{"formula": "orthorhombic In3PAs2", "sg": "Pmm2, No. 25", "case": "+2% biaxial (001) strain at constant perpendicular cell length", "xc": "DFT-PBEsol", "min. optical phonon freq. at Γ (imag. as negative) [1/cm]": 41.99}
{"formula": "Al4P3As", "sg": "P-4m2", "xc": "DFT-PBE", "harmonic mean of the directional hole effective masses [m_0]": 0.336, "Hill shear modulus [GPa]": 45.25, "Hill Young's modulus E_H [GPa]": 113.9, "single-crystal elastic constant C11 [GPa]": 148.2, "single-crystal elastic constant C12 [GPa]": 30.68}
{"formula": "rock salt zirconium(IV) carbide", "sg": "Fm-3m, No. 225", "lab value": "formation enthalpy -202 kJ/mol (cubic, 298 K)", "xc": "DFT-r2SCAN", "E_form [eV per atom]": -1.07}
{"formula": "monoclinic In3Ga3S2Se4", "sg": "Cm, No. 8", "case": "under uniaxial strain of -3% in the [100] direction", "xc": "r2SCAN+D3(BJ)", "conduction-band effective mass [m_0]": 0.15}
{"formula": "orthorhombic GeSiCSn", "sg": "Pmm2, No. 25", "case": "at 4 gigapascals", "xc": "PBE+D3", "volume per atom [Å3/atom]": 17.7}
{"formula": "PtZrSSe3", "case": "isolated sheet, biaxial in-plane strain ε = -0.75%", "xc": "HSE06@PBE", "calculated energy gap [eV]": 1.16}
{"formula": "rhombohedral MnSbO3", "sg": "R3m, No. 160", "case": "ε_biax = -2% in the (0001) plane", "xc": "DFT-PBEsol", "maximum local spin moment [μB]": 3.631, "energy difference ΔE with respect to the unstrained lattice [meV atom⁻¹]": 8.499, "average in-plane stress (σ_xx + σ_yy)/2 (tensile > 0) [GPa]": -5.312}
{"formula": "Sn2SSe", "case": "isolated sheet", "xc": "WC", "remark": "without LO-TO splitting", "highest Γ-point phonon frequency [1/cm]": 273}
{"formula": "In3Al2GaSe6", "case": "sheet, +2.25% biaxial strain in its plane", "xc": "DFT-PBEsol", "energy difference ΔE with respect to the unstrained lattice [meV atom⁻¹]": 7.509, "average in-plane stress σ_2D (+ tensile, − compressive) [N/m]": 1.625}
{"formula": "Si5Ge3Sn2", "sg": "R3m", "case": "+1.5% biaxial strain in the (0001) plane", "xc": "DFT-PBE", "DOS within ~0.2 eV of E_F [states/eV per atom]": 0.052, "energy difference ΔE with respect to the unstrained lattice [meV atom⁻¹]": 4.451, "average in-plane stress (σ_xx + σ_yy)/2 (tensile > 0) [GPa]": 2.039}
{"formula": "tetragonal Ag2LaNdO4", "sg": "I-4m2, No. 119", "xc": "DFT-PBEsol", "remark": "doubtful", "DOS within ~0.2 eV of E_F [states/eV per atom]": 0.287, "spin polarization P close to the Fermi level [%]": 86.54}
{"formula": "V3Fe2Si", "sg": "Fd-3m", "xc": "DFT-PBE", "magnetic moment [μB/atom]": 0.08}